Simulation summary

crystal, system, theory, remark, result
bare monoclinic HfO2(-111), "reaction SiMe3(NHSiMe3) → SiMe3* + NHSiMe3* (dissociative adsorption), 1.31 nm² cell", r2SCAN+rVV10, charges from the smooth valence density, Bader atomic charge on the reacting Hf centre at the saddle point 2.65 e; Bader atomic charge on the reacting O centre at the saddle point -1.42 e; Bader atomic charge on the reacting Si centre at the saddle point 2.89 e; Bader atomic charge on the reacting N centre at the saddle point -1.85 e
β-Si3N4(0001) with 6.0 × 10¹⁴ NH2/cm² and 6.0 × 10¹⁴ NH/cm², "etch step (*N)2(*NH)Hf(NH2) + HCl(g) → (*N)2(*NH)HfCl + NH3(g) (HCl replacing NH2; Hf in place of the reacting Si atom; the site also has a dative bond to *NH), 1.50 nm² slab model", r2SCAN+rVV10, the saddle covers only a later part of the step; the saddle may be that of another motion; charges from the smooth valence density, partial charge (Bader) on the reacting hafnium at the transition state 2.38 e; partial charge (Bader) on the reacting nitrogen at the transition state -1.32 e; partial charge (Bader) on the reacting chlorine at the transition state -0.74 e; partial charge (Bader) on the reacting hydrogen at the transition state 0.47 e
(100) facet of HfF4, "ligand transfer F* + SiCl4 → Cl* + SiFCl3, which hands Cl to a top Hf atom (originally bonded to 6 F; already with 1 Cl in place of as many F), A = 1.52 nm² per surface cell", r2SCAN+rVV10, -, QTAIM charge of the reacting Hf atom in the transition state 2.80 e; QTAIM charge of the reacting F atom in the transition state -0.83 e; QTAIM charge of the reacting Si atom in the transition state 3.02 e; QTAIM charge of the reacting Cl atom in the transition state -0.68 e